Simulation summary

[PBEsol ΔSCF on r²SCAN geometries] 2H-MoS2, W-on-Mo substitution complexed with a vacant S site, 2H polytype, at the measured lattice, charge 0, atom: S with 1 W at 2.38 Å and 2 Mo at 2.41 to 2.42 Å, 2.4 Å from the defect (remark: such values missed their lab check, which had only other elements): S 2p binding energy shift with respect to the pristine bulk = 0.10 eV
[r²SCAN ΔSCF on HSE06+D3(BJ) geometries] amorphous SiO2 on monolayer MoS2, S atom (bonded to 3 Mo at 2.35 to 2.36 Å; 1.0 Å from the defect's centre; 1.8 Å into the monolayer MoS2 from the interface) at an S vacancy (charge +1; spin moment 1 μB; 1.5 Å into the monolayer MoS2 from the interface) in a stack (remark: atoms' shifts narrowly missed their lab check; one small model of the interface; the mean of any spin-split line; includes a wider rearrangement of the stack; atoms move off their sites): S 2p core-level binding energy shift, referenced to the mean line inside monolayer MoS2 without the defect = 0.20 eV
[PBEsol ΔSCF on HSE06+D3(BJ) geometries] a-Al2O3/ML-MoS2, S atom (bonded to 3 Mo at 2.36 to 2.37 Å; 3.2 Å from the defect's centre; 1.5 Å into the monolayer MoS2 from the other interface) at an S vacancy (charge -1; spin moment 1 μB; 1.6 Å into the monolayer MoS2 from the interface) in a stack (remark: atoms' shifts narrowly missed their lab check; one small model of the interface; the mean of any spin-split line): S 2p core-level binding energy shift, referenced to the mean line inside monolayer MoS2 without the defect = -0.48 eV
[HSE06 ΔSCF on r²SCAN geometries] monoclinic HfO2 [No. 14], S-on-O substitution complexed with a Ti-on-Hf substitution, charge 0, on the O site with 4 Hf at 2.14 to 2.25 Å, atom: S with 1 Ti at 2.29 Å, 3 Hf at 2.48 to 2.49 Å and 6 O at 2.72 to 2.93 Å, part of the defect (remark: such values missed their lab check, which had only other elements): ΔEB(S 2p) relative to S_O (q = 0) = 0.36 eV
[HSE06 ΔSCF on r²SCAN geometries] Ge-I, substitutional Bi dopant complexed with a substitutional S dopant, at the measured lattice, charge -1, atom: S with 3 Ge at 2.27 to 2.84 Å, part of the defect (remark: such values missed their lab check, which had only other elements; one k-point can split like atoms by about 0.3 eV): ΔEB(S 2p) relative to S_Ge (q = 0) = -1.04 eV
[HSE06 ΔSCF on r²SCAN geometries] monoclinic Ga2O3, Be-on-Ga substitution complexed with a S-on-O substitution, charge -1, on the Ga site with 4 O at 1.84 to 1.87 Å and the O site with 3 Ga at 1.84 to 1.94 Å, atom: S with 1 Be at 2.13 Å and 2 Ga at 2.25 to 2.26 Å, part of the defect (remark: such values missed their lab check, which had only other elements): ΔEB(S 2p) relative to S_O (q = 0) = -1.04 eV
[HSE06 ΔSCF on r²SCAN geometries] 4H-SiC, S-on-C substitution complexed with a Si-on-C antisite, 4H polytype, charge +2, on the C site with 4 Si at 1.89 Å, atom: S with 4 Si at 2.16 to 2.21 Å, part of the defect (remark: such values missed their lab check, which had only other elements): ΔEB(S 2p) relative to S_C (q = +2) = -0.08 eV
[PBEsol ΔSCF on r²SCAN geometries] 3C-GaP, N-on-P substitution complexed with a S-on-P substitution, charge +1, atom: S with 4 Ga at 2.43 to 2.52 Å, part of the defect (remark: such values missed their lab check, which had only other elements; one k-point can split like atoms by about 0.3 eV): ΔEB(S 2p) relative to S_P (q = +1) = -0.08 eV
[HSE06 ΔSCF on r²SCAN geometries] 2H-WS2 [No. 194], Cl-on-S substitution complexed with a Ta-on-W substitution, 2H polytype, at the measured lattice, charge 0, atom: S with 2 W at 2.41 Å and 1 Ta at 2.43 Å, 2.4 Å from the defect (remark: such values missed their lab check, which had only other elements): S 2p binding energy shift with respect to the pristine bulk = -0.26 eV
[PBEsol ΔSCF on r²SCAN geometries] C [No. 227], substitutional N dopant complexed with a substitutional S dopant, charge +1, atom: S with 3 C at 1.67 to 1.68 Å and 1 N at 2.15 Å, part of the defect (remark: such values missed their lab check, which had only other elements; one k-point can split like atoms by about 0.3 eV): ΔEB(S 2p) relative to S_C (q = +2) = -3.53 eV